According to r2SCAN ΔSCF on r2SCAN+rVV10 geometries, an I atom (in HfI3; bonded to Hf, and to Si of the surface; one of 2 alike) of reacted HfI4 (split into HfI3 (on Co and Si) and I (on Co and Si)) on bare CoSi2(111), ending in a Si-Co-Si trilayer (coverage 0.91 per nm²) (remark: not checked against measurements; other products may be lower) has an I 3d5/2 BE shift (after adding the work function of the surface without adsorbates, reference: I attached to Hf in HfI₄ vapor) of -1.79 eV, an I 3d5/2 BE shift, initial-state part (adsorbate-free surface WF added, reference: I bonded to Hf in gas-phase HfI₄) of 0.63 eV and an I 3d5/2 BE shift due to final-state effects, referenced to I bound to Hf in HfI₄ vapor (WF of the adsorbate-free surface added to the BE) of -2.42 eV.